Calculated properties

Crystal	Symmetry	Method	Result
BaGaAl	P4/nmm	DFT (r2SCAN)	average Bader volume of Ba 32.2 Å^3; average Bader volume of Ga 34.0 Å^3; average Bader volume of Al 17.5 Å^3
MoFe2Pt3	P4/mmm	DFT (r2SCAN)	magnetization M 0.00 μB/atom
Rb3Ca2BiO6	C2/m	DFT (r2SCAN)	K/μ 1.77; longitudinal speed of sound 4.96 km s⁻¹; S-wave velocity VS 2.81 km s⁻¹; mean sound velocity vm 3.13 km s⁻¹; TD 363 K; κL,min 0.90 W/m·K
Tm5Pt4	Pnma	DFT (r2SCAN)	per-atom electron population of the occupied Tm(5d) states 2.0; mean energy of the filled thulium 5d states measured from the Fermi level -2.96 eV; per-atom electron population of the occupied Pt(5d) states 9.0; mean energy of the filled platinum 5d states measured from the Fermi level -3.80 eV
YScI6	C2	r2SCAN with spin–orbit coupling	SOC-induced valence-band spin splitting 0.00 meV; spin splitting of the conduction band 0.00 meV
ZnAlCr4S8	F-43m	DFT (r2SCAN)	incompressibility 90 GPa
Hf2CS MAX phase	-	DFT (r2SCAN)	bandwidth of hyperbolic dispersion 0.00 eV; average interband ε₂ between 800 and 2500 nm 33
Mg3Ag4Al	R-3m	DFT (r2SCAN)	lightness (L*) 84; CIELAB red-green coordinate a* -2; b* value -10; CIELAB chroma C* 10
pentaborane(11) (B5H11)	P21/c	r2SCAN+rVV10	per-atom electron population of the occupied B(2p) states 2.4; occupied B 2p band centre relative to the VBM -2.93 eV; per-atom electron population of the occupied H(1s) states 0.9; occupied H 1s band centre relative to the VBM -3.38 eV
VFeNi2	P4/mmm	DFT (r2SCAN)	mean atomic volume 11.3 Å3/atom
Rb4NaPa3Se8	R-3m	r2SCAN+rVV10	occupied Se 4p band centre relative to the VBM -3.38 eV
Li3Y2PuTe6	C2/m	r2SCAN+rVV10	Vzz(Y) -0.25 ×10²¹ V/m²; Y quadrupolar asymmetry parameter ηQ 0.51